When Al1 Ni7 [#139] is calculated with GGA-PBEsol, the density of states within about 0.2 eV of the Fermi level is 1.277 states/eV per atom, the spin polarisation near the Fermi level is -68.68 %, the shear modulus (Hill average) is 100.6 GPa, the Young's modulus (Hill average) is 261.4 GPa, the elastic constant C11 is 294.4 GPa and the elastic constant C12 is 175.1 GPa.